DFT results

With optB88-vdW//rev-vdW-DF2, we obtain for O2 adsorbed on Ir(111) precovered with 1.2 (EtCp) per nm² (1.61 nm² cell) (remark: the same calculation in rev-vdW-DF2 missed its lab check on clean surfaces; the clean surface's cell may differ in width) a change in adsorbate binding energy from the clean surface (positive = weakened, negative = strengthened) of -0.18 eV. Calculations on an O atom (bonded to 1 In, 1 Ga and 2 Zn; 2.86 Å from the defect) at interstitial H (charge -1; as H on metal; nearest metals In at 1.8 Å, Ga at 2.7 Å, Ga at 2.7 Å, Zn at 2.8 Å and Zn at 2.9 Å) in amorphous In-Ga-Zn oxide (In:Ga:Zn = 1:3:2) with LAK on r2SCAN geometries (remark: such values missed their lab check; a learned potential made the glass; usually not the lowest form at this charge; the sign means little, as η is near 1) yield a C_Q(¹⁷O) of 3.24 MHz. Calculations on the Σ21 (111) twist grain boundary in fcc Cu with PBEsol (remark: not checked against measurements) yield a separation energy of 2.90 J m-2. Calculations on gaseous WI3 (name: tungsten triiodide) with B2GP-PLYP-D3(BJ)//ωB97X-D3(BJ) (remark: not checked against measurements; a ground state's spin is unsure) yield an IE_ad of 7.40 eV.